Computed values

When Cs2TlSbO4 (space group I-4) is calculated with r2SCAN+rVV10, the m$_e$* is 1.10 m_0.
We ran r2SCAN on Ba1 Pt2 Sb2 (space group P4/nmm) and found that its Im ε$_{inter}$ at ħω = 0.5 eV is 42, its Im ε$_{inter}$ at ħω = 0.75 eV is 27, its Im ε$_{inter}$ at ħω = 1 eV is 25, its Im ε$_{inter}$ at ħω = 1.25 eV is 22, its Im ε$_{inter}$ at ħω = 1.5 eV is 16 and its Im ε$_{inter}$ at ħω = 2 eV is 12.